Computed values

DFT-r2SCAN run on cubic aluminum arsenide (AlAs) in F-43m, under a constant hydrostatic tension of 2 GPa, in tension along [100], other stresses relaxed, stress and strain counted from the hydrostatic state finished: distance between the Al-As neighbours that the load stretches most (at 27.5% tensile strain) = 2.669 Å, distance between the Al-As neighbours that the load stretches most (at 30% tensile strain) = 2.692 Å, distance between the Al-As neighbours that the load stretches most (at 32.5% tensile strain) = 2.717 Å, distance between the Al-As neighbours that the load stretches most (at 35% tensile strain) = 2.736 Å, distance between the Al-As neighbours that the load stretches most (at 37.5% tensile strain) = 2.758 Å, distance between the Al-As neighbours that the load stretches most (at 40% tensile strain) = 2.771 Å